According to binary-encounter-Bethe (BEB) theory on G0W0 levels//ωB97X-D3(BJ), gaseous GeOF2 (name: difluorooxogermanium) (remark: not checked against measurements) has a total electron-impact ionization cross section at 200 eV of 5.79 Å², a total electron-impact ionization cross section at 500 eV of 3.72 Å² and a total electron-impact ionization cross section at 1000 eV of 2.34 Å².

According to binary-encounter-Bethe (BEB) theory on G0W0 levels//ωB97X-D3(BJ), gaseous FSO3H (name: fluorosulfonic acid) (remark: not checked against measurements) has a total electron-impact ionization cross section at 200 eV of 7.21 Å², a total electron-impact ionization cross section at 500 eV of 4.64 Å² and a total electron-impact ionization cross section at 1000 eV of 2.92 Å².

According to binary-encounter-Bethe (BEB) theory on G0W0 levels//ωB97X-D3(BJ), gaseous TeOF4 (name: tetrafluorooxotellurium) (remark: not checked against measurements) has a total electron-impact ionization cross section at 200 eV of 8.46 Å², a total electron-impact ionization cross section at 500 eV of 5.55 Å² and a total electron-impact ionization cross section at 1000 eV of 3.53 Å².

According to binary-encounter-Bethe (BEB) theory on G0W0 levels//ωB97X-D3(BJ), gaseous SnF4(OMe2) (name: (dimethyl ether)tetrafluorotin) (remark: not checked against measurements) has a total electron-impact ionization cross section at 200 eV of 12.9 Å², a total electron-impact ionization cross section at 500 eV of 8.22 Å² and a total electron-impact ionization cross section at 1000 eV of 5.15 Å².